[LDA] wurtzite-type ZnO with calcium substituted on 25% of the cation sites, (0001) film, ε_xx = ε_yy = -2%, single SQS cell (Zn36Ca12O48) (remark: not checked against measurements): longitudinal sound speed along c at open circuit = 6.30 km/s
[r2SCAN+rVV10] CuCl2(001) surface, top Cu atom (originally bonded to 4 Cl) carrying 2 NMe2 (the surface has 2 Cl fewer), surface unit cell of 1.67 nm² (remark: a lower magnetic state may exist; a state may be metastable; another spin state is close in energy; its electronic state is in doubt): Bader charge of the Cu atom = 0.99 e, total Bader charge of the ligands = -0.53 e, outward displacement of the Cu atom = 0.72 Å, length of the Cu atom's shortest bond to the surface = 2.35 Å, number of the Cu atom's remaining bonds to the surface = 3
[CCSD(T)//ωB97X-D3(BJ)] the gas-phase abstraction SiH(CH3)3 + CH3 → Si(CH3)3 + CH4: reaction enthalpy at 298 K = -40.8 kJ/mol
[HSE06 on r2SCAN geometries] amorphous In-Zn-O with In:Zn = 1:3, O atom (bonded to 1 In and 3 Zn at 1.97 to 2.22 Å), non-defective cell, melt-quench realization 5 (remark: such values missed their lab check; a learned potential made the glass): quadrupole coupling C_Q of ¹⁷O = -2.12 MHz
[r2SCAN] a CuInP2S6-type monolayer of AgGaP2Se6, relaxed from a polar start (remark: not checked against measurements; it has no polar well): lattice constant = 6.402 Å, thickness between its outer atomic planes = 3.42 Å, electrostatic potential step (vacuum above minus below) = -0.001 V
[HSE06 on r2SCAN geometries] amorphous In-Ga oxide (In:Ga = 1:5), In atom (bonded to 6 O; 3.01 Å from the defect) at interstitial H (charge -1; as a hydroxyl; nearest metals Ga at 2.4 Å, In at 2.6 Å, Ga at 2.7 Å, Ga at 2.9 Å and Ga at 2.9 Å) (remark: such values missed their lab check, which had only other elements; a learned potential made the glass; metals trap two of the electrons, and in HSE06 such forms are almost never as stable as charge +1; the sign means little, as η is near 1): quadrupole coupling C_Q of ¹¹⁵In = 164 MHz
[RPBE//rev-vdW-DF2] CHCHCHCHCH(a) → CHCHCH(a) + C2H2(a) at the Al-terminated NiAl(100) surface: activation barrier from the adsorbed reactant = 0.70 eV
[r2SCAN on HSE06 geometries] alpha-Al2O3 (space group R-3c), Os on Al's site, charge +3, spin 1, about C1 symmetry, nucleus: Al with 6 O at 1.78 to 2.17 Å, 2.92 Å from the atom with the most spin (remark: the isotropic part lacks core polarization): isotropic ²⁷Al hyperfine coupling a = 6.67 MHz, axial ²⁷Al hyperfine coupling b (A∥ = a + 2b) = 1.10 MHz
[PBEsol on HSE06 geometries] wurtzite AlN (space group P63mc), B on Al's site next to Ge on Al's site, charge 0, spin 1/2, about C1 symmetry, nucleus: N with 3 Al at 1.85 to 1.89 Å and 1 Ge at 2.03 Å, 2.03 Å from the atom with the most spin (remark: this charge is never the stable one): isotropic ¹⁴N hyperfine coupling a = 76.9 MHz, axial ¹⁴N hyperfine coupling b (A∥ = a + 2b) = 6.89 MHz, quadrupole coupling eQVzz/h of ¹⁴N = 1.49 MHz, net spin on the atom (in its Voronoi cell) = 0.163 electrons
[r2SCAN] BeSe (space group F-43m, No. 216), tensile loading in the [110] direction, uniaxial stress state: true tensile stress (at 30% tensile strain) = 15.2 GPa
[ωB97M-V//ωB97X-D3(BJ)] reactant adduct in the vapor-phase ligand-exchange step Nb(C2H5)F4 + Zn(C2H5)2 → Nb(C2H5)2F3 + Zn(C2H5)F, spin-zero state (remark: not checked against measurements): enthalpy at 298 K relative to the separated reactants = -22.3 kJ/mol
[r2SCAN ΔSCF] c-Si, Se–Ni complex (Se_Si–Ni_i), charge +2, atom: Ni with 5 Si at 2.31 to 2.42 Å and 1 Se at 2.33 Å, part of the defect (remark: such values missed their lab check, which had only other elements; one k-point can split like atoms by about 0.3 eV): core-level Ni 2p binding-energy shift (relative to interstitial Ni at charge 0) = 0.82 eV, initial-state part of the Ni 2p shift (relative to interstitial Ni at charge 0) = 0.90 eV, final-state (screening) part of the Ni 2p shift (relative to interstitial Ni at charge 0) = -0.08 eV